Task: estimate the ωB97X-D3(BJ) result for gaseous GaF3(SMe2) (name: (dimethyl sulfide)trifluorogallium).
Answer: ∠(F–Ga–S)_max 103 deg